Calculated properties

Hg2CdSSe2 (Cm), sulfur-site chlorine, substituted fraction x = 1/6 by r2SCAN meta-GGA → length of lattice vector a 7.484 Å, cell length b 12.98 Å, c-axis length 7.083 Å, mean dopant-site bond length (CN = 4) 2.895 Å, relative change in volume per atom 2.033 %
Al8Mo3 (C2/m) by DFT (PBEsol) → average volume per atom 14.8 Å³ per atom
Hf4KCs3Te8 (R3m) by DFT (PBEsol) → heat of formation -0.87 eV per atom
AuCu (Pmma), neutral Au-on-Cu antisite, 32-atom cell, Cu-rich by r2SCAN+rVV10 (remark: doubtful: it includes the strain energy of another functional's geometry) → energy of formation 0.35 eV
palladium(0001) (R-3m), film 20.4 angstroms in thickness by HSEsol (remark: doubtful: it includes the strain energy of another functional's geometry) → specific surface energy 1.46 J/m² [experiment: Pd (fcc, Fm-3m): mean surface energy 2.1 J/m²]
CsCl-type CdDy(110), film 13.1 angstroms in thickness by DFT (PBEsol) → mean density of states in a window of roughly ±0.2 eV centred on E_F 4.317 states/eV per atom, near-E_F spin polarization -78.79 %, largest local spin magnetic moment μ_spin 4.631 μB
W4Ge3Si5 (Amm2) by SCAN+rVV10 → mean density of states in a window of roughly ±0.4 eV centred on E_F 0.142 states/eV per atom
FeBaP(100) (P4/nmm), film 13.3 angstroms in thickness by DFT (PBEsol) → mean density of states in a window of roughly ±0.2 eV centred on E_F 0.901 states/eV per atom
GaCu6Au (P-6m2), neutral copper vacancy defect (site 1 of 2), pure-element reservoirs, 24-atom supercell by SevenNet-l3i5 (machine-learned potential) → energy of formation 0.68 eV
epsilon1-Cu3Ge (Pmmn), (100) surface, 6.2 Å film by DFT (PBEsol) → WF 4.80 eV [experiment: Cu3Ge (ε1 (orthorhombic), Pmmn): work function 4.47 eV (film, epitaxial on c-plane sapphire, twinned, average over surface, KPFM)]
CrCsTe2 (R3m), neutral chromium vacancy defect, pure-element reservoirs, 28-atom supercell by r2SCAN meta-GGA → energy of formation 3.20 eV
Bi3In2Ca2, thin film exposing the (001) face, ~10 Å thick ({0001} of the parent hexagonal lattice) by mBEEF → mean density of states in a window of roughly ±0.2 eV centred on E_F 0.437 states/eV per atom
Ca2Zn7In (P-4m2), Ni substituting for Zn (site 3 of 5), 3.57% Ni by r2SCAN meta-GGA → mean density of states in a window of roughly ±0.4 eV centred on E_F 0.450 states/eV per atom
TiCu6GeSe8 (I-4m2), I substituting for Se (next to 3 Cu and 1 Ti), 1 in 16 by r2SCAN+SOC → mean density of states in a window of roughly ±0.4 eV centred on E_F 0.474 states/eV per atom
MgZn2-type Tc2Sc by r2SCAN meta-GGA → mean density of states in a window of roughly ±0.4 eV centred on E_F 0.850 states/eV per atom
Rh8Ni (I4/mmm), (001) surface, 5.6 Å film by r2SCAN meta-GGA → mean nearest-neighbour distance 2.582 Å, film thickness (nucleus to nucleus) 3.658 Å, min. internuclear distance 2.537 Å
Ga6InP7 (P1), phosphorus-site germanium (site 4 of 4), substituted fraction x = 1/21 by HSE06 hybrid DFT (remark: doubtful: it includes the strain energy of another functional's geometry) → energy of substitution 2.18 eV
SnCdK2S4 (C2), sulfur-site iodine (site 2 of 2), dopant: I, 6.25% by DFT (PBEsol) → net μ_spin per cell 1 μB, largest local spin magnetic moment μ_spin 0.176 μB
AlGaSeS (P3m1), isolated sheet, 1 ML by HSE06+D3 → electron band mass 0.52 mₑ
MgGa5 (R32) by TM → mean density of states in a window of roughly ±0.4 eV centred on E_F 0.384 states/eV per atom
SbSe2 (C2/m), isolated sheet, 1 ML by DFT-LDA → electron band mass 0.31 mₑ
Ni6FeMn (P4/mmm), neutral nickel vacancy defect (next to 4 Mn and 8 Ni), pure-element reservoirs, 32-atom supercell by r2SCAN meta-GGA (remark: doubtful: it includes the strain energy of another functional's geometry) → energy of formation 1.80 eV
pentaniobium trisilicide (Fmmm), niobium-site hafnium (4-fold site), substituted fraction x = 1/20 by r2SCAN meta-GGA → mean density of states in a window of roughly ±0.4 eV centred on E_F 0.357 states/eV per atom
Bi2AgLiSe4 (P2/m), neutral silver on the bismuth site (site 1 of 2), pure-element reservoirs, 32-atom supercell by DFT (PBEsol) → energy of formation 1.30 eV